First-principles data

Task: estimate the rev-vdW-DF2 result for the band of the bend of CH bonded to two C and Hf (mixed with the bend of OH bonded to Si; the 5th highest in wavenumber of 6 such; 3 modes per cell) at the reacting site after the step O-Hf(C5H5)(NMe2)2* → O-HfH(C5H5)(NMe2)* + MeN=CH2 (earlier: HfCp(NMe2)3 binds at O-H and loses NMe2 as HNMe2) on low-cristobalite SiO₂(101) (single-silanol coverage: 4.9 nm⁻²) (1.6 nm² cell) (remark: such values missed their lab check in r2SCAN+rVV10; the product may have lower forms).
Answer: mean harmonic wavenumber weighted by IR intensity 895 cm-1

Q: What does DFT (PBEsol) give for the band of the antisymmetric Si-H stretch of SiH3 bonded to Si (one mode per cell) at the reacting site after the step SiH4(g) → SiH3* + H* (at the two atoms of one dimer (bare Si and bare Si)) on clean Si0.75Ge0.25(001)-2×1 (2.4 nm² cell) (remark: the product may have lower forms)?
A: The harmonic normal-mode frequency is 2150 cm-1.

Q: What does DFT (PBEsol) give for the band of the symmetric Al-C stretch of CH3 bonded to Al (mixed with the rock of CH3 bonded to Al; one mode per cell) at the reacting site after the step Si-H* + AlMe3 → Si-AlMe2* + CH4 on Si(100)-(2×1), with one H on each dimer atom (1.2 nm² cell) (remark: the product may have lower forms)?
A: The harmonic normal-mode frequency is 570 cm-1.

Task: estimate the hybrid DFT (HSE06) result for antisite nitrogen on the boron sublattice next to a hydrogen interstitial defect in h-BN (at the measured lattice, charge +1, C3v symmetry, local vibrational mode: the only one, mainly a stretch of N-H).
Answer: mode frequency (harmonic) 2990 cm-1

Task: estimate the rev-vdW-DF2 result for the band of the bend of GeH bonded to four Ge (2 modes per cell) at the reacting site after the step GeH3* → GeH* + H2(g) (at two bonded surface atoms (Ge-GeH3 and Ge-H)) on otherwise H-covered Ge(110) (1.4 nm² cell) (remark: the product may have lower forms).
Answer: mean harmonic wavenumber weighted by IR intensity 536 cm-1

Task: estimate the r2SCAN+rVV10 result for the band of the skeletal bend at Zr bonded to Cl and six O (mixed with the Hf-O stretch of O bonded to Hf and two Zr; bend of OH bonded to Hf and Zr; one mode per cell) at the reacting site after the step O-H* + HfCl4 → O-HfCl3* + HCl on hydroxylated m-ZrO₂(1̄11) with 4.5 bridging OH/nm² (1.3 nm² cell) (remark: such values missed their lab check in r2SCAN+rVV10; the product may have lower forms).
Answer: harmonic normal-mode frequency 652 cm-1 and ω_harm (D in place of H) 660 cm-1

Q: What does DFT (r2SCAN) give for a hydrogen interstitial defect in β-SiC (3C polytype, charge -1, Td symmetry, local vibrational mode: the only one, 3-fold degenerate)?
A: The mode frequency (harmonic) is 1445 cm-1, the ω_harm (reduced displacement set for functional comparison) is 1449 cm-1 and the ω_harm (defect H → D) is 1068 cm-1.

Q: What does r2SCAN+rVV10 give for the band of the antisymmetric C-H stretch of CH3 bonded to C (6 modes per cell) at the reacting site after the step AsH2C(CH3)3(g) → AsHC(CH3)3* + H* (at two bonded surface atoms (bare Al and bare As)) on clean AlAs(110) (1.4 nm² cell) (remark: the product may have lower forms)?
A: The mean harmonic wavenumber weighted by IR intensity is 3064 cm-1, the Morse-estimated fundamental ν01 is 2933 cm-1 and the ω_harm (D in place of H) is 2268 cm-1.

Q: What does ωB97X-D3(BJ) give for gaseous Te(NH2)⁻ (singlet, anion of: amidotellurium)?
A: The ω_1 (harmonic, 6 modes in ascending order) is 518 cm-1, the ω_2 (harmonic, 6 modes in ascending order) is 819 cm-1, the ω_3 (harmonic, 6 modes in ascending order) is 926 cm-1, the ω_4 (harmonic, 6 modes in ascending order) is 1581 cm-1, the ω_5 (harmonic, 6 modes in ascending order) is 3500 cm-1 and the ω_6 (harmonic, 6 modes in ascending order) is 3583 cm-1.

Task: estimate the RPBE at r2SCAN's lattice result for a magnesium-on-gallium substitution next to a hydrogen interstitial defect in hexagonal GaN (charge 0, Cs symmetry, local vibrational mode: the 2nd highest of 4, a bend or wag of H across its bond to N).
Answer: mode frequency (harmonic) 1005 cm-1

Q: What does ωB97X-D3(BJ) give for gaseous OsO2F (name: fluorodioxoosmium)?
A: The ω_1 (harmonic, 6 modes in ascending order) is 180 cm-1, the ω_2 (harmonic, 6 modes in ascending order) is 194 cm-1, the ω_3 (harmonic, 6 modes in ascending order) is 312 cm-1, the ω_4 (harmonic, 6 modes in ascending order) is 701 cm-1, the ω_5 (harmonic, 6 modes in ascending order) is 1004 cm-1 and the ω_6 (harmonic, 6 modes in ascending order) is 1115 cm-1.

Task: estimate the ωB97X-D3(BJ) result for gaseous MoFCl (name: chlorofluoromolybdenum).
Answer: ω_1 (harmonic, 3 modes in ascending order) 106 cm-1, ω_2 (harmonic, 3 modes in ascending order) 404 cm-1 and ω_3 (harmonic, 3 modes in ascending order) 655 cm-1

Task: estimate the r2SCAN+rVV10 result for the band of the bend of NH bonded to two Si (2 modes per cell) at the reacting site after the step N-H* + SiH3(NiPr2) → N-SiH3* + HNiPr2 on β-Si3N4(0001) with 6.0 NH2 and 6.0 NH per nm² (1.5 nm² cell) (remark: such values missed their lab check in r2SCAN+rVV10; the product may have lower forms).
Answer: mean harmonic wavenumber weighted by IR intensity 1194 cm-1 and ω_harm (D in place of H) 1039 cm-1

Q: What does DFT (PBEsol) give for the band of the O-H stretch of OH bonded to Hf (2 modes per cell) at the reacting site before the step Mo(CO)6 → Mo(CO)5* + CO on hydroxylated monoclinic HfO2(-111), with 2.3 terminal OH and 2.3 bridging OH per nm² (1.3 nm² cell) (remark: such values missed their lab check in r2SCAN+rVV10)?
A: The mean harmonic wavenumber weighted by IR intensity is 3704 cm-1.

Q: What does ωB97X-D3(BJ) give for gaseous Cu(N2)⁻ (singlet, anion of: (dinitrogen)copper)?
A: The ω_1 (harmonic, 3 modes in ascending order) is 18 cm-1, the ω_2 (harmonic, 3 modes in ascending order) is 59 cm-1 and the ω_3 (harmonic, 3 modes in ascending order) is 2496 cm-1.

Q: What does ωB97X-D3(BJ) give for gaseous As(OH)⁻ (doublet, anion of: hydroxoarsenic)?
A: The ω_1 (harmonic, 3 modes in ascending order) is 575 cm-1, the ω_2 (harmonic, 3 modes in ascending order) is 940 cm-1 and the ω_3 (harmonic, 3 modes in ascending order) is 3908 cm-1.

Task: estimate the r2SCAN+rVV10 result for the band of the O-H stretch of OH bonded to two Al (the lower in wavenumber of 2 such; 2 modes per cell) at the reacting site before the step O-H* + Hf(OMe)4 → O-Hf(OMe)3* + MeOH on hydroxylated α-Al2O3(0001), with 15.3 bridging OH per nm² (1.4 nm² cell) (remark: such values missed their lab check in r2SCAN+rVV10).
Answer: mean harmonic wavenumber weighted by IR intensity 3806 cm-1, Morse-estimated fundamental ν01 3619 cm-1 and ω_harm (D in place of H) 2769 cm-1

Q: What does r2SCAN+rVV10 give for the band of the O-H stretch of OH bonded to two Ta (the lower in wavenumber of 2 such; one mode per cell) on a-Ta₂O₅ with 4.7 surface OH sites per nm² (1.3 nm² cell) (remark: such values missed their lab check in r2SCAN+rVV10; one small patch, and a learned potential made the glass)?
A: The harmonic normal-mode frequency is 3738 cm-1, the Morse-estimated fundamental ν01 is 3551 cm-1 and the ω_harm (D in place of H) is 2719 cm-1.

Q: What does HSE06 at r2SCAN's lattice give for Cu on Zn's site next to interstitial H in wurtzite ZnO (P63mc) (charge +1, Cs symmetry, local vibrational mode: the 3rd highest of 4, a bend or wag of H across its bond to O)?
A: The mode frequency (harmonic) is 676 cm-1.

Q: What does ωB97X-D3(BJ) give for gaseous SiCl2 (name: silicon dichloride)?
A: The ω_1 (harmonic, 3 modes in ascending order) is 206 cm-1, the ω_2 (harmonic, 3 modes in ascending order) is 527 cm-1 and the ω_3 (harmonic, 3 modes in ascending order) is 535 cm-1.

Task: estimate the DFT (r2SCAN) result for an oxygen vacancy next to a hydrogen interstitial defect in bixbyite In₂O₃ (charge +1, C1 symmetry, local vibrational mode: the 3rd highest of 3) (remark: the H fills the vacancy; may lie within the host's longitudinal optical band).
Answer: mode frequency (harmonic) 663 cm-1

Task: estimate the DFT (PBEsol) result for the band of the in-plane vibration of H bonded to three Ru (the higher in wavenumber of 2 such; 6 modes per cell) on Ru(0001), with a full layer of H in fcc hollows (1.0 nm² cell) (remark: such values missed their lab check in r2SCAN+rVV10).
Answer: mean harmonic wavenumber weighted by IR intensity 948 cm-1

Task: estimate the HSE06 at r2SCAN's lattice result for Sn on Ga's site next to interstitial H in beta-Ga2O3 (C2/m) (charge 0, at a 6-fold site of Ga, Cs symmetry, local vibrational mode: the 3rd highest of 3, a bend or wag of H across its bonds to Ga and Ga).
Answer: mode frequency (harmonic) 1049 cm-1

Q: What does HSE06-D3(BJ) give for the band of the scissor of NH2 bonded to Al and Hf (mixed with the scissor of NH2 bonded to Al; one mode per cell) at the reacting site after the step N-H* + HfCl4 → N-HfCl3* + HCl on AlN(101̄0) with all Al on-top sites singly occupied by NH₂ and all N on-top sites by H (0.9 nm² cell) (remark: the product may have lower forms)?
A: The harmonic normal-mode frequency is 1554 cm-1.